First-principles data

* Cu$_2$WO$_6$ (P-1, triclinic): r2SCAN meta-GGA net spin moment 0.00 μ_B/atom
* GaNbO$_3$ (Cm, monoclinic): r2SCAN meta-GGA net spin moment 0.00 μ_B/atom